Simulation summary

rhombohedral ZnSiN₂ (R3m, no. 160), at 15 GPa / r²SCAN+D3(BJ) / change in volume -6.361 %